DFT results

trigonal Hf1 La1 O6 Sb1 (space group P312) | MACE-MPA-0 (machine-learned potential) | shear modulus (Hill average) 54.58 GPa | Young's modulus (Hill average) 142.4 GPa | elastic constant C11 236.9 GPa | elastic constant C12 107.0 GPa | elastic constant C13 80.13 GPa | elastic constant C33 137.3 GPa
monoclinic Cd4 S1 Se2 Te1 (space group P2/m) | HSE06 hybrid DFT | calculated band gap 0.00 eV
rhombohedral Ir3 Ru3 V2 (space group R-3m), +5.4% shear strain between [0001] and [11-20] | SOGGA | calculated band gap 0.00 eV
orthorhombic Ba4 O8 Sb1 Y1 (space group Cmmm) | SCAN (remark: doubtful: it includes the strain energy of another functional's geometry) | formation energy -2.99 eV/atom
Hf5Cd4Al (space group P4/mmm), +0.5% biaxial strain in the (001) plane | r2SCAN meta-GGA | density of states within about 0.2 eV of the Fermi level 0.833 states/eV per atom | energy relative to the unstrained cell 0.285 meV/atom | mean in-plane stress, positive in tension 0.430 GPa
AgCuBi (space group I4/mmm) | PBEsol+D3(BJ) | density of states within about 0.2 eV of the Fermi level 0.394 states/eV per atom
triclinic As1 Cd2 Ge1 P3 Si1 (space group P1) | DFT-LDA | formation energy -0.13 eV/atom
YAu2GaAl (space group P4/nmm) | MS-B86bl | density of states within about 0.2 eV of the Fermi level 0.455 states/eV per atom
rhombohedral La1 Se1 Te1 Tl1 (space group R3m) | DFT (PBEsol) | formation energy -1.24 eV/atom
orthorhombic Mo1 Nb1 W5 (space group Fmm2), +2% biaxial strain in the (010) plane, other dimensions held | HSE03 | calculated band gap 0.00 eV
Rb2CuCl3 (space group I4/mmm) | MACE-MPA-0 (machine-learned potential) (remark: without LO-TO splitting) | highest zone-center phonon frequency 279 cm-1
trigonal As6 Mo1 Ta1 W4 (space group P3m1), +1.6% uniaxial strain along [0001] | DFT (PBEsol) | volume 17.1 Å³/atom